{"formula": "CHOH/IrSi(011), Si-terminated, axes b < a < c", "xc": "rev-vdW-DF2", "q_ads (Bader) [e]": -0.09, "adsorption-induced work function change at a coverage of one adsorbate per 1.57 nm² [eV]": -0.01, "top harmonic vibrational frequency of the adsorbed species [cm^-1]": 3449}
{"formula": "InP(100)-(2×2), ending in P dimers with one H each", "case": "surface P atom (bonded to P and 2 In; level with the surface's top heavy atom; one of 4 alike)", "xc": "r2SCAN on r2SCAN+rVV10 geometries", "net Bader charge of the phosphorus atom in the ground state [e]": -0.49, "Bader charge of P with the core hole (hole charge included) [e]": -0.66}